V_O in low-density a-InGaZnO4 (4.75 g/cm³), site-averaged / HISS + transition-state theory with r2SCAN prefactors (remark: a learned potential made the glass; not checked against measurements) / log10 of the vacancy hop rate (s⁻¹), lowest-barrier hop, charge state +2, 100 °C: 2.9 / log10 of the vacancy hop rate (s⁻¹), lowest-barrier hop, charge state +2, 250 °C: 5.8 / log10 of the vacancy hop rate (s⁻¹), lowest-barrier hop, charge state +2, 400 °C: 7.4
otherwise H-covered Ge(001) with a (2×1) reconstruction, reaction Si2H5* → SiH* + SiH4(g) (elimination from an adsorbed fragment; the group's SiH3 leaves with one of its own H atoms) at the two atoms of one dimer (Ge-Si2H5 and Ge-H), slab model with a 2.56 nm² lateral cell / ωB97M-V//r2SCAN+rVV10 with a CCSD(T) cluster correction (remark: not checked against measurements) / activation energy from the start of the reaction path: 1.88 eV / energy barrier of the reverse surface reaction, from adsorbed products: 0.13 eV / effective energy barrier including the desorption step (largest climb from any state to any later state): 2.07 eV
clean Cu(111) compared with amorphous SiO2 with an OH density of 4.1 nm⁻², initial uptake of HfCl4 after the inhibitor (dimethylamino)trimethylsilane (100 Pa; a full layer wherever it stays), 10 Pa precursor partial pressure / transition-state theory on rev-vdW-DF2//r2SCAN+rVV10 (no better than guessing on published processes) (remark: this method missed its lab check on sticking probabilities; first steps on ideal surfaces, not a film's selectivity; one patch of a glass that a learned potential made; the limits are for a further step that takes 1 s or no time; the slab has a lower form; this approach missed its lab check on selectivity; uptake on SiO2 may be too high) / lower estimate of log10 of the relative uptake rate, Cu(111) vs. SiO2, at T = 150 °C: 7.7 / lower estimate of log10 of the relative uptake rate, Cu(111) vs. SiO2, at T = 250 °C: 4.1 / upper end of the range of log10(rate on Cu(111) / rate on SiO2) for uptake at 150 °C: 16.5 / upper end of the range of log10(rate on Cu(111) / rate on SiO2) for uptake at 250 °C: 14.3
pristine ruthenium (0001) substrate, C atom (bonded to H and 2 C, and to Ru of the surface; one of 2 alike) of intact adsorbed pyridine, surface coverage 0.99 nm⁻² / RPBE ΔSCF on r2SCAN+rVV10 geometries (remark: its lab check passed, but had no case like this) / BE(C 1s) relative to the Fermi edge with single-line experimental calibration: 284.24 eV
fully passivated Si(100)-2×1 with one OH on each dimer atom along one side of the row and one H on each along the other, band of the bend of OH bonded to Hf and Si (one mode per cell) at the reacting site after the step O-H* + HfCl4 → O-HfCl3* + HCl, computational cell 1.2 nm² in area / DFT-PBEsol (remark: the product may have lower forms) / ω_harm: 1018 cm⁻¹
HCl/SnO2(110) (rutile, 4.7 molecules nm⁻² adsorbed on the clean surface), removal of one surface atom as H2O(g), periodic surface cell, 1.29 nm² in area / RPBE//r2SCAN+rVV10 (remark: not checked against measurements; an upper bound; sensitive to the slab's thickness) / lowest-energy removal cost among the sites examined, any ligands taken off the surface: 0.92 eV
Al2SiO5 on GaN(0001), Al atom (bonded to 4 O at 1.70 to 1.82 Å; 3.0 Å into the amorphous Al2SiO5 from the interface at the Ga face (0001) of GaN) in a stack / r2SCAN ΔSCF on HSE06 geometries (remark: atoms' shifts narrowly missed their lab check; one small model of the interface; the frozen core made Al's shifts 12% off in test molecules) / Al 2p chemical shift from the average binding energy in the bulk-like region of the amorphous Al2SiO5: -1.18 eV
free pair of neutral cobalt and rhenium atoms, lowest state found, head-on (180° c.m. scattering), c.m. energies / scalar-relativistic MP2 (remark: not checked against measurements; lacks spin-orbit coupling, which matters here) / internuclear separation at closest approach for E = 100 eV: 1.054 Å
Si3N4, lattice Si atom given an initial recoil energy, β-Si3N4 prototype, PKA CN = 4 (N), N = 182 atoms, T = 0 K, v0 at ≈3° to [11-20] and 25° to a PKA→neighbor bond, impact parameter b = 0.7 Å for N 1.6 Å downrange, E_PKA = 39.1 eV, single run / DFT-r2SCAN (remark: not checked against measurements) / stored energy of the relaxed damage: 10.12 eV
gaseous OiPr⁺, singlet, rearranged, cation of: isopropoxyl radical / ωB97X-D3(BJ) / ZPVE: 2.641 eV
D513 Cu2Al3(11-20) with one adsorbed N atom per cell, slab supercell with a 142 Å² surface area per side / LAK + Boltzmann transport (remark: the same calculation in r2SCAN missed its lab check on pure metals; a wider cell would probably scatter more) / fraction of drift momentum lost in surface scattering, 1 - p (0 if specular): 0.613 / surface-scattering contribution to the resistivity–thickness product per surface, thick-film limit, averaged over current directions: 17.43 μΩ cm nm / surface-scattering contribution to the resistivity–thickness product per surface, thick-film limit, current along [0001]: 21.45 μΩ cm nm / surface-scattering contribution to the resistivity–thickness product per surface, thick-film limit, current along [1-100]: 13.36 μΩ cm nm / diffuse surface scattering cross section per defect: 41.1 Å² / rise in ρd above the clean-surface value, normalised to one defect per nm²: 11.69 μΩ cm nm
N-doped rutile TiO2 with 1 N replacing O and 1 interstitial H per 16 formula units, stress-free Cm structure, most stable atomic arrangement found, ideal rutile cell setting (a ≤ b) / r2SCAN+rVV10 (remark: this method missed its lab check; the rutile cell can't hold a distortion that may lower it; the cell is polar, so this may be a frozen ferroelectric's response; undoped rutile TiO2 comes out much too soft) / ω_soft (E ∥ a): 116 cm⁻¹ / soft-mode frequency (E ∥ b): 109 cm⁻¹ / soft-mode frequency ωs in the c direction: 81 cm⁻¹ / soft-mode fraction of the ionic dielectric constant along a: 0.21 / relative contribution of the soft mode to the lattice dielectric constant along b: 0.16 / soft-mode dielectric strength normalised to the sum over all polar phonons (E ∥ c): 0.17